First-principles data

HSE06 gives LiCdPTe4 (I-4) (-0.8% uniaxial strain along [110]) an atomic volume of 34.2 Å³/atom.
r²SCAN predicts that CdKNaO2 (No. 12) has a lowest zone-centre optic mode frequency (negative when imaginary) of 60.85 1/cm.